First-principles data

LuH2Br in R-3m was studied in HSEsol, where its calculated energy gap equals 2.18 eV.

Cl substituting for S in W2SSeTe2 in P3m1 (1 in 4) was studied in HSE06+D3(BJ), where its calculated widest gap in the density of states around E$_{F}$ equals 0.369 eV and its calculated highest occupied to lowest unoccupied eigenvalue gap equals 0.000 eV.

$\mathrm{Vac_{O}}$[0] (site 1 of 2) in BaMoO$_{3}$ (barium molybdenum oxide) in P6$_{3}$/mmc (simulation box of 40 atoms) was studied in r2SCAN, where its average outward movement of the atoms coordinating the defect site equals -0.020 Å and its maximum host-atom displacement equals 0.070 Å.

Within GAM, MnTl$_{2}$Br$_{2}$Cl$_{4}$ in I4/mmm is found to have a total magnetic moment per atom of 0.33 μB per atom.

Within optB88-vdW, Pb substituting for Ga (site 2 of 4) in Ga4Al2P3Sb3 in P3m1 (1 in 12) (remark: doubtful: it includes the strain energy of another functional's geometry) is found to have an energy of substitution of 1.67 eV.

Within r2SCAN+SOC, the (010) surface of AgAuS2 in C2/m (5.4 Å film) is found to have a N(E) within ~0.2 eV of E$_{F}$ of 0.761 states/eV per atom.

BiSO$_{3}$F(010) surface in P2$_{1}$/m (7.1 Å slab) was studied in HSE12+SOC (remark: doubtful: it includes the strain energy of another functional's geometry), where its E$_{surf}$ equals 0.21 J/m².

Within HSE06, the (111) surface plane of Rh-Pt compound RhPt$_{3}$ in Pm$\bar{3}$m (9.0 Å slab) (remark: doubtful) is found to have a N(E) within ~0.2 eV of E$_{F}$ of 1.213 states/eV per atom.

$\mathrm{In_{Ga}}$ (12-fold site) in Ir-Ga compound IrGa$_{2}$ in P$\bar{6}$2m (1-in-18 replacement) was studied in optB86b-vdW, where its N(E) within ~0.4 eV of E$_{F}$ equals 0.329 states/eV per atom.

the Fe-Ru-Co-Ni compound FeRu$_{3}$Co$_{2}$Ni$_{2}$ in Fmm2 was studied in PBEsol, where its mass density equals 10.68 g cm⁻³, its mean distance to the closest neighbouring atom equals 2.509 Å, its lattice parameter a equals 5.075 Å, its cell parameter along the b axis equals 7.199 Å, its lattice parameter c equals 10.12 Å and its average bond length from Ru to its 12 closest atoms equals 2.540 Å.

Within LDA, the Co-Ni-Cu compound CoNiCu in P4mm is found to have a total magnetic moment per atom of 0.73 μB per atom.

RbTi$_{5}$Se$_{8}$ (rubidium titanium selenide) in C2/m was studied in LDA, where its N(E) within ~0.4 eV of E$_{F}$ equals 0.713 states/eV per atom.

Within LDA, the (010) surface plane of Rh-Sn compound Rh$_{5}$Sn in C2/m (3.9 Å slab) is found to have a N(E) within ~0.2 eV of E$_{F}$ of 2.048 states/eV per atom.

The (10$\bar{1}$0) surface plane of Y$_{3}$AuAl$_{3}$Si$_{2}$ (yttrium gold aluminum silicide) in P$\bar{6}$2m (6.0 Å slab) was studied in r2SCAN (remark: doubtful), where its work function Φ equals 2.95 eV.

Within LDA, Sc4Co6InGa in P-3m1 is found to have a calculated energy gap of 0.00 eV.

The (101) surface plane of Yb-Pb compound YbPb in P4/mmm (8.3 Å slab) was studied in PBEsol, where its E$_{surf}$ equals 0.67 J/m².

Within r2SCAN, $\mathrm{Y_{Ca}}$ in Ca$_{2}$Al$_{2}$O$_{5}$ (calcium aluminum oxide) in Ima2 (1-in-8 replacement) is found to have an energy of substitution of 0.77 eV.

GaSe$_{2}$ (gallium selenide) in P$\bar{1}$ was studied in r2SCAN+D3(BJ), where its volume equals 25.7 Å^3/atom.

The (110) surface plane of Lu$_{4}$Hf$_{3}$O$_{12}$ (lutetium hafnium oxide) in P$\bar{1}$ (7.8 Å slab) was studied in HSE06, where its mean distance to the closest neighbouring atom equals 2.053 Å, its distance between the top and bottom atomic planes of the slab equals 8.364 Å and its minimum nearest-neighbour distance equals 1.909 Å.

Within r2SCAN, Te substituting for Se (site 1 of 3) in La8As3Se5 in R-3m (1 in 10) is found to have a lattice parameter a of 8.707 Å, a lattice parameter c of 21.46 Å, an average distance from the dopant site to its 6 nearest neighbors of 3.185 Å and a relative change in volume per atom of 1.224 %.

Within HSE12s, Ni6Zn8Ga in R-3 is found to have a calculated energy gap of 0.00 eV.

$\mathrm{Vac_{Mg}}$[0] (site 1 of 3) in Mg-Rh-In compound Mg$_{5}$Rh$_{4}$In in P4/mmm (relative to the pure elements, supercell of 40 atoms) was studied in r2SCAN, where its ΔE$_{f}$ equals 3.60 eV.

Mn$_{2}$CoS$_{6}$ (manganese cobalt sulfide) in C2/m was studied in rVV10, where its calculated energy gap equals 0.00 eV.

The (10$\bar{1}$0) surface plane of Cd$_{2}$ZnS$_{3}$ (cadmium zinc sulfide) in P6$_{3}$mc (6.9 Å slab) was studied in HSE12, where its calculated direct band gap equals 3.065 eV.